{"formula": "Na2IrO3", "sg": "C2/m", "xc": "r2SCAN", "average Bader volume per Na atom [Å³]": 7.6, "average Bader volume per Ir atom [Å³]": 13.0, "average Bader volume per O atom [Å³]": 13.1}
{"formula": "garnet-type Sr₃In₂Ge₃O₁₂", "xc": "r2SCAN", "B0 [GPa]": 126}